Computed values

Task: estimate the HSE result for MgScSi6 [P4/mmm] (remark: doubtful: it includes the strain energy of another functional's geometry).
Answer: formation energy from the elements 0.1 eV/atom

Q: What does SOGGA give for BaCu2P2 [I4/mmm]?
A: The volume is 18 Å^3/atom.